{"formula": "Ta at the grain boundary of a Σ7 (321)[-111] symmetric tilt bicrystal of fcc Ir", "case": "solute coverage 1.21 atoms/nm²", "xc": "r²SCAN", "remark": "this method missed its lab check", "solute segregation energy from its most stable site in bulk Ir to the most favourable segregation site (negative for exothermic segregation) [eV]": -0.16}
{"formula": "in-plane Sn diffusion at the Ir(111)/TiN(111) coincidence interface (Ti-terminated TiN)", "case": "16:13 surface unit cells, twist angle 13.9°, in-plane strain in TiN of 0.8% and 0.8%", "xc": "r²SCAN", "remark": "this method missed its lab check; an idealized interface; metastable, as the host can rebuild around the defect", "E_segr vs the solute in its ground-state site in bulk Ir (<0 = bound) [eV]": -0.38}